Computed values

compound & case & theory & remark & log10 uptake rate ratio (bare Si to SiO2) at 400 °C & log10 uptake rate ratio (bare Si to SiO2) at 500 °C & log10 uptake rate ratio (bare Si to SiO2) at 600 °C \\
\hline
clean silicon (100) with p(2×2) buckled dimers versus amorphous SiO2 with OH groups at a density of 4.1 nm⁻² & initial uptake of GeCl4 with no inhibitor, precursor at 10 Pa & transition-state theory on rev-vdW-DF2//r2SCAN+rVV10 (no better than guessing on published processes) & this method missed its lab check on sticking probabilities; first steps on ideal surfaces, not a film's selectivity; one patch of a glass that a learned potential made; the reference surface relaxed to a lower form; the slab has a lower form; this approach missed its lab check on selectivity; uptake on SiO2 may be too high; uptake on bare Si may be too low & 6.5 & 5.8 & 5.3 \\